Simulation summary

When β-brass (CuZn) (#221) is calculated with DFT-r2SCAN, the ρ_calc is 8.561 g/cc, the average nearest-neighbour interatomic distance is 2.532 Å, the cell parameter a is 2.924 Å and the ⟨d⟩ from the Cu site to its 8 NNs is 2.532 Å. In the lab, it shows a density of 8.32 g/cm³ (zhanghengite, calculated from X-ray cell) and a = 2.95 Å (β' (β-brass), CsCl type, 298 K).